## monoclinic Ti2NbAl2 (space group P21/m)
DFT-r2SCAN results
magnetic moment: 0.00 μB/atom

## triclinic ScInSb2 (space group P1)
r2SCAN+rVV10 results
calculated band gap: 0.00 eV

## orthorhombic Sc2Se3 (scandium(III) selenide) (space group Immm)
r2SCAN+rVV10 results
calculated least direct gap: 1.57 eV
experimental value: Sc2Se3 (Fddd): band gap = 2.13 eV

## hexagonal W5O2N6 (space group P63/mmc)
DFT-HSE06 results
calculated band gap: 0.09 eV

## tetragonal LiPt2Al (space group P4/mmm), (113) surface
DFT-r2SCAN results
work function: 4.49 eV

## NbSi2N4 (space group P63/mmc)
DFT-r2SCAN results
calculated least direct gap: 0.61 eV
calculated band gap with spin-orbit coupling: 0.43 eV

## hexagonal PdVSe4 (space group P63/mmc)
DFT-r2SCAN results
formation energy: -0.52 eV/atom

## orthorhombic FeVO3 (space group Pna21)
r2SCAN+U results
calculated least direct gap: 1.07 eV